Calculated properties

The (Na(Zn) + Na(Zn)) complex in wurtzite ZnO (charge -1, spin 1/2, about Cs symmetry, nucleus: Zn with 4 O at 1.96 to 1.98 Å, 4.81 Å from the atom with the most spin, mean of 2 alike) was studied in DD-PBE0 on HSE06 geometries (remark: the isotropic part lacks core polarization), where its isotropic ⁶⁷Zn hyperfine coupling a equals -0.92 MHz and its axial ⁶⁷Zn hyperfine coupling b (A∥ = a + 2b) equals 0.15 MHz.